TiTaWAl, (110) film, about 12 Å thick, with Cu for the outermost Al
functional: HSE06
work function: 4.65 eV

C4Hf5N, thin film exposing the (100) face, about 11 Å thick ({310} on the underlying cubic axes), with Si for the outermost C
functional: HSE06
remark: doubtful
work function: 4.95 eV

Ag2InY3(110) surface (P4/mmm, no. 123), 7.6 Å film
functional: r2SCAN
work function: 3.47 eV

AgCu9(101) surface (P4/mmm, no. 123), 5.1 Å film
functional: r2SCAN
work function: 4.42 eV

AlGa2Zr6, thin film exposing the (10-10) face, about 13 Å thick (on the ordered crystal's own axes), with In for the outermost Ga
functional: PBEsol
work function: 4.00 eV

Hf5MnRh4 (P4/mmm), (110) surface, 9.0 Å film
functional: LDA
work function: 3.96 eV

C2Cr4PZn(11-20) surface (P-6m2, no. 187), 7.2 Å film
functional: PBEsol
work function: 4.49 eV

CaMg5Sn6, thin film exposing the (010) face, about 14 Å thick ({110} on the underlying tetragonal axes)
functional: r2SCAN
work function: 3.76 eV

Mn5Nb4Zr(110) surface (P4/mmm, no. 123), 4.3 Å film
functional: PBEsol
work function: 4.27 eV

MnTiW2(110) surface (F-43m, no. 216), 4.3 Å film
functional: PBEsol
work function: 4.49 eV

AsGe18S18Se17, isolated sheet
functional: PBEsol
remark: doubtful
work function: 3.95 eV

Te3Ti2(100) surface (C2/m, no. 12), 18.0 Å film
functional: PBEsol
work function: 4.50 eV

Hf2N (P-3m1), (11-20) surface, 14.4 Å film
functional: r2SCAN+SOC
work function: 3.15 eV

Rh5Ta4(100) surface (I4/mmm, no. 139), 16.8 Å film
functional: HSE06
work function: 4.38 eV

LuNiAl2 (Cmcm), (001) surface, 16.9 Å film
functional: PBEsol
work function: 4.04 eV

B11 AgTi(101) surface (P4/nmm, no. 129), 13.5 Å film
functional: PBEsol
work function: 4.21 eV